First-principles data

HSE06 on r²SCAN geometries gives an O atom (bonded to 1 In and 2 Ga at 1.84 to 2.24 Å) in a-InGaZnO4 (cooling rate 270 K/ps) (defect-free, melt-quenched sample 3) (remark: such values missed their lab check; a learned potential made the glass) a C_Q (e²qQ/h) of ¹⁷O of 4.30 MHz.